* amorphous In-Ga-Zn oxide (In:Ga:Zn = 1:1:4), O atom (bonded to 1 Ga and 3 Zn; 3.00 Å from the defect) at an O vacancy holding two H (charge 0; as two H on metals; the missing O was bonded to 1 Ga and 2 Zn; nearest metals Zn at 1.8 Å, Zn at 1.9 Å, Ga at 2.4 Å, Zn at 3.3 Å and Ga at 3.3 Å): r2SCAN meta-GGA (remark: such values missed their lab check; a learned potential made the glass) C_Q(¹⁷O) 2.32 MHz, quadrupolar asymmetry 0.61
* V_O defect in amorphous Ga-Zn oxide, Ga/Zn = 2/1, 168-atom supercell, sample 4, E<sub>F</sub> at the CBM, referenced to ½O<sub>2</sub>: DD-PBE0 (remark: a learned potential made the glass; not checked against measurements) E<sub>f</sub> + E<sub>m</sub> (lowest formation energy, long-range migration barrier), q = +2 6.20 eV
* La-Zn-Sn compound LaZnSn (P6<sub>3</sub>/mmc, hexagonal), r2SCAN-relaxed structure: r2SCAN + Boltzmann transport with a constant mean free path (remark: not checked against measurements) transverse ordinary magnetoresistance Δρ/ρ<sub>0</sub> (three-axis mean, B × mean free path = 100 T·nm) 1.4 %, transverse ordinary magnetoresistance Δρ/ρ<sub>0</sub> (three-axis mean, B × mean free path = 1000 T·nm) 73 %, orbital Δρ<sub>∥</sub>/ρ<sub>0</sub> averaged over three axes at Bℓ = 100 T·nm 0.18 %, orbital Δρ<sub>∥</sub>/ρ<sub>0</sub> averaged over three axes at Bℓ = 1000 T·nm 6.7 %
* Cu-Be compound CuBe (Pm-3m, cubic): r2SCAN meta-GGA unit-cell parameter a 2.6728 Å [experimental value: a = 2.698 Å (CsCl type)]
* dissociation of adsorbed CH<sub>3</sub>C(O)CHC(CH<sub>2</sub>)O into CH<sub>3</sub>CCHC(CH<sub>2</sub>)O* and O* on Al-terminated θ-CuAl<sub>2</sub>(001): rev-vdW-DF2 (remark: this method missed its lab check) activation energy from the adsorbed reactant 0.25 eV
* gaseous HfCpMe, name: (cyclopentadienyl)(methyl)hafnium: ωB97M-V//ωB97X-D3(BJ) (remark: spin-contaminated) spin multiplicity of the ground state 1
* GeCl<sub>4</sub> adsorbate on a clean TiN(100) substrate, molecularly adsorbed at 0.86 per nm²: r2SCAN+rVV10 (remark: partly dissociated, with a bond stretched by over 18%) minimum Cl-Ti distance between adsorbate Cl and surface Ti 2.50 Å, largest-magnitude change in Ge-Cl bond length on adsorption (signed) 0.389 Å
* wurtzite Al0.75Sc0.25N with Hf on 6.25% of the cation sites and compensating vacancies on 2.08% of the cation sites, (0001) film at -2% biaxial strain, one quasi-random Al32Sc12Hf3N48 cell: DFT (PBEsol) (remark: the same calculation in r2SCAN+rVV10 missed its lab check) ion-clamped dielectric constant perpendicular to c 5.41, ε<sub>∞</sub>,∥ 5.75
* Mo/N-terminated β-Mo<sub>2</sub>N(001) with adsorbed MoO(OH)Br<sub>2</sub>: r2SCAN+rVV10//rev-vdW-DF2 (remark: the same calculation in rev-vdW-DF2 missed its lab check) ΔE<sub>f</sub> [Mo(s), HBr(g), H<sub>2</sub>O(g), H<sub>2</sub>(g) reference] -6.30 eV
* gas-phase reaction MoO2Br2 + Si(OH)(CH3)(OSiH3)2 → MoO2(OSi(CH3)(OSiH3)2)Br + HBr, second reactant: a molecular model of a silanol beside a methyl; surface modeled: a low-k organosilicate: PW6B95-D3(BJ)//ωB97X-D3(BJ) (remark: not checked against measurements) enthalpy change of the reaction at 298 K -6.7 kJ/mol
* single Co adatom on the Mo(110) surface whose outermost layer is one-quarter Si: transition-state theory on PBEsol with r2SCAN+rVV10's prefactor (remark: not checked against measurements; functionals disagree on its spin; the added element's arrangement is assumed; the prefactor is assumed, and may be tenfold off) per-path rate constant for adatom exchange with a surface atom at 25 °C 60 s⁻¹, per-path rate constant for adatom exchange with a surface atom at 100 °C 9400 s⁻¹, per-path rate constant for adatom exchange with a surface atom at 250 °C 3e+06 s⁻¹, per-path rate constant for adatom exchange with a surface atom at 400 °C 7.3e+07 s⁻¹
* SiH3(NMe2) adsorbed on W(110), with half a layer of O in threefold hollows (2×1), molecularly adsorbed at 0.88 per nm²: vdW-DF2 (remark: not checked against measurements; partly dissociated, with a bond stretched by over 18%; at best metastable, as a reacted form is lower in r2SCAN+rVV10) E<sub>slab</sub>+ads − E<sub>slab</sub> − E<sub>ads</sub>,free -0.42 eV